DFT results

Task: estimate the HISS result for BaMgO₂(010) (space group Pnma) (8.7 Å thick film).
Answer: calculated band gap 3.83 eV

Task: estimate the DFT-LDA result for neutral V_Ba (5-fold site) in Ba₅InAl₅ (space group P6̄m2) (33-atom host supercell).
Answer: density of states within about 0.4 eV of the Fermi level 0.686 states/eV per atom

Q: What does DFT-LDA give for Se_N (next to 3 Be and 1 P) in Be₂PN₃ (space group Cmc2₁) (site fraction 1/18) (remark: doubtful: it includes the strain energy of another functional's geometry)?
A: The substitution energy is 7.21 eV.

Q: What does r²SCAN give for HgZn₃Te₄ (space group Cm)?
A: The volume is 30.2 Å³/atom.

Q: What does GGA-PBEsol give for Ru₂PtCuAl₂ (space group P4/mmm)?
A: The bulk modulus is 220 GPa.

Task: estimate the r²SCAN result for ScTiIrNi (space group F4̄3m).
Answer: lattice constant a 6.235 Å

Task: estimate the r²SCAN result for SrCaMg₄Ag₂ (space group Pmm2).
Answer: volume 26.1 Å³/atom

Task: estimate the GGA-PBEsol result for Fe₄Co₄Ni₅(100) (space group I4/m) (13.4 Å thick film).
Answer: surface energy 2.97 J/m2

Task: estimate the TASK result for Mg₂Pd₆B (space group Fm3̄m).
Answer: density of states within about 0.4 eV of the Fermi level 0.303 states/eV per atom

Q: What does MACE-MPA-0 (machine-learned potential) give for a neutral Ta vacancy in Ta2TiO6 (space group P42/mnm) (36-atom cell, from the pure elements)?
A: The formation energy is 0.41 eV.

Q: What does GGA-PBEsol give for Mn₂VS₄(001) (space group C2/m) (15.6 Å thick film)?
A: The mean distance to the nearest neighbour is 2.244 Å, the distance between the film's outermost nuclei is 14.95 Å and the shortest distance between two atoms is 2.147 Å.

Q: What does r²SCAN give for neutral Sc_La in LaScAgGa (space group F4̄3m) (32-atom host supercell)?
A: The density of states within about 0.4 eV of the Fermi level is 0.768 states/eV per atom.

Task: estimate the r2SCAN-L result for an ultrathin sheet of SnH₂F₂ (space group P2₁) (thickness of 2 layers) (remark: doubtful).
Answer: mean electron effective mass 1.95 m_e

Task: estimate the HSE result for Sr₄Sn₂PO₇ (space group Cm) (middle one of the dopant pairs).
Answer: calculated widest gap near the Fermi level 1.337 eV and calculated gap between filled and empty levels 1.337 eV

Task: estimate the vdW-DF-cx result for Nb₃CN₂(110) (space group P2₁) (8.8 Å thick film).
Answer: calculated band gap 0.00 eV

Q: What does MACE-MPA-0+D3(BJ) (machine-learned potential) give for La substituting for Zr (next to 6 S) in Hf3Zr2S6Se4 (space group P3m1) (1 in 6)?
A: The substitution energy is 0.38 eV.